Simulation summary

Ga2Al2PAs3 in No. 8, -2% strain applied along the [100] axis by PBE -> hole effective mass (harmonic mean over directions) 0.199 m0
rutile TiO2, -0.8% strain applied along the [001] axis by PBE (remark: doubtful) -> hole effective mass (harmonic mean over directions) 4.170 m0 [experiment: unstrained TiO2 (anatase, I41/amd): hole mass = 0.8 m_e (298 K)]
BaSr2Hf3O9 (barium strontium hafnium oxide) in No. 164 by PBEsol (remark: doubtful) -> hole effective mass (harmonic mean over directions) 1.245 m0
RbScTiO4 (rubidium scandium titanium oxide) in No. 107 by PBE -> hole effective mass (harmonic mean over directions) 3.839 m0
SnWO5 (tin tungsten oxide) in No. 31 by PBEsol -> hole effective mass (harmonic mean over directions) 2.509 m0
ZnBeSeTe in No. 156 by r2SCAN -> hole effective mass (harmonic mean over directions) 0.355 m0, isotropic shear modulus μ (Hill approximation) 35.37 GPa, polycrystalline Young's modulus (Hill) 89.08 GPa, elastic constant C11 111.1 GPa, elastic constant C12 39.89 GPa
Pb3ZnS2Se2 in Cm by r2SCAN -> hole effective mass (harmonic mean over directions) 0.643 m0
tetragonal PbO, under biaxial strain of +2.25% in the (001) plane by LDA (remark: doubtful) -> hole effective mass (harmonic mean over directions) 1.991 m0
InGaAl2N4 (indium gallium aluminum nitride) in No. 156, under biaxial strain of +2% in the (0001) plane by PBE -> hole effective mass (harmonic mean over directions) 0.661 m0, strain-induced change in total energy 10.21 meV atom⁻¹, average of the two in-plane principal stresses (tension taken as positive) 6.549 GPa
BeSrF4 in Pmmn by rev-vdW-DF2 (remark: doubtful) -> hole effective mass (harmonic mean over directions) 4.476 m0
ordered Sc0.5Al0.5N in No. 123, under biaxial strain of +1.6% in the (110) plane by WC -> hole effective mass (harmonic mean over directions) 0.278 m0
In4GaAlP6 in Cm, +3% uniaxial strain along [100], other dimensions held by PBE -> hole effective mass (harmonic mean over directions) 0.125 m0, strain-induced change in total energy 7.023 meV atom⁻¹, stress along the uniaxial loading direction (positive for tension) 2.970 GPa
Be3ZnSSe3 in No. 160 by LDA -> hole effective mass (harmonic mean over directions) 0.389 m0
Be10ZnCdO12 (beryllium zinc cadmium oxide) in No. 1, under biaxial strain of +3% in the (010) plane by PBE (remark: doubtful) -> hole effective mass (harmonic mean over directions) 1.590 m0
W2TeO9 in No. 65 by PBE (remark: doubtful) -> hole effective mass (harmonic mean over directions) 1.695 m0
Cu2CdSnO4 (copper cadmium tin oxide) in No. 12, under biaxial strain of -2% in the (001) plane by PBEsol (remark: doubtful: the gap is so narrow that the bands may be inverted) -> hole effective mass (harmonic mean over directions) 2.259 m0
Sc2Ni2SnTe in R3m by PBEsol (remark: doubtful: the gap is so narrow that the bands may be inverted) -> hole effective mass (harmonic mean over directions) 0.425 m0
Pb2TiSnO6 (lead titanium tin oxide) in No. 123 by optB88-vdW (remark: doubtful) -> hole effective mass (harmonic mean over directions) 1.436 m0
ordered Mg0.25Zn0.75O in No. 6, under biaxial strain of +1.5% in the (010) plane by PBEsol+D3 -> hole effective mass (harmonic mean over directions) 0.623 m0
Zn4SnSiO8 in No. 82 by PBEsol (remark: doubtful) -> hole effective mass (harmonic mean over directions) 3.106 m0
ordered Sn0.5Si0.5O2 in No. 9 by PBEsol (remark: doubtful) -> hole effective mass (harmonic mean over directions) 3.897 m0
Ba2ZrTiO6 in Pmm2, +1.5% uniaxial strain along [001], other dimensions held by PBEsol (remark: doubtful) -> hole effective mass (harmonic mean over directions) 1.315 m0
Zn3SiGe2N6 in No. 12 by revTPSS (remark: doubtful) -> hole effective mass (harmonic mean over directions) 0.642 m0
ordered Mg0.75Zn0.25O in No. 166, -3% (0001) biaxial strain, out-of-plane dimension fixed by PBE -> hole effective mass (harmonic mean over directions) 1.111 m0, strain-induced change in total energy 23.62 meV atom⁻¹, average of the two in-plane principal stresses (tension taken as positive) -13.52 GPa
LiAu7O4 (lithium gold oxide) in No. 12 by PBE -> hole effective mass (harmonic mean over directions) 0.253 m0
BiSbS3, 2D sheet by PBE (remark: doubtful) -> hole effective mass (harmonic mean over directions) 0.583 m0
Na3TaS4 (sodium tantalum sulfide) in No. 217 by revTPSS -> hole effective mass (harmonic mean over directions) 0.849 m0
BaCaZr2O6 (barium calcium zirconium oxide) in No. 121 by r2SCAN (remark: doubtful) -> hole effective mass (harmonic mean over directions) 1.363 m0
GeBiInTe4, 2D sheet by GLLB-SC (remark: doubtful) -> hole effective mass (harmonic mean over directions) 0.366 m0
Si3CO8 in No. 5 by PBE -> hole effective mass (harmonic mean over directions) 2.215 m0, isotropic shear modulus μ (Hill approximation) 50.71 GPa, polycrystalline Young's modulus (Hill) 101.5 GPa, polycrystalline Poisson's ratio ν (Hill average) 0.001, longitudinal sound speed in the polycrystalline material 6.330 km/s
La2PbTiO6 in R-3 by LDA (remark: doubtful) -> hole effective mass (harmonic mean over directions) 0.819 m0
AuBiF4 (gold bismuth fluoride) in No. 65 by PBE+D3(BJ) (remark: doubtful) -> hole effective mass (harmonic mean over directions) 3.097 m0